Q: What does GGA-PBEsol give for a neutral v(Ti) center in ordered Hf0.5Ti0.5N (I41/amd) (supercell of 32 atoms)?
A: The DOS within ~0.4 eV of EF is 0.350 states/eV per atom.

Task: estimate the PBEsol+DMFT result for Ti5NbCo4 (P4/mmm).
Answer: largest long-lived d-shell local moment in the paramagnetic state 0.503 μ_B, largest instantaneous d-shell moment m_inst 1.761 μ_B and mass enhancement factor 1.596

Q: What does GGA-PBEsol give for a neutral v(Sn) center (site 1 of 6) in ordered Sn0.6Ge0.4 (Cm) (30-atom supercell, Ge-rich conditions)?
A: The E_f is 1.51 eV.

Task: estimate the MACE-MPA-0 (machine-learned potential) result for a vanadium-on-cobalt substitution in C15 NbCo2 (Fd-3m) (sublattice concentration 1/16).
Answer: substitutional energy -0.21 eV

Task: estimate the r²SCAN result for Ca4Ir (Pm-3m).
Answer: a-axis length 5.596 angstrom

Q: What does HSE12s give for the (10-10) surface of Ti3In3Al2 (P-62m) (12.8 Å film)?
A: The work function Φ is 3.95 eV.

Task: estimate the r²SCAN result for In3P2As (Pmm2).
Answer: a-axis length 4.223 angstrom, lattice parameter b 12.67 angstrom and c 5.966 angstrom

Task: estimate the r²SCAN+D3(BJ) result for ordered PtSe1.5Te0.5 (P3m1).
Answer: a-axis length 3.819 angstrom and c 20.57 angstrom